Calculated properties

With r²SCAN, we obtain for the H_O defect, a single H in place of O, in a-Ga2O3 (site average) (remark: a learned potential made the glass; not checked against measurements) a ΔE per H for filling the vacancy from H2(g), q = 0 (empty) → +1 (filled), E_F = E_CBM (negative = favorable) of -0.06 eV and a ΔE per H for filling the vacancy from H2(g), q = +2 (empty) → +1 (filled), E_F = E_CBM (negative = favorable) of -1.06 eV.

With ωB97X-D3(BJ), we obtain for the gas-phase oxidative addition RhCp(CO) + HCl → RhHCpCl(CO) a ΔS_rxn at 298 K and 1 bar of -149.5 J/(mol K) and a ΔZPVE from reactants to products of 13.1 kJ mol⁻¹.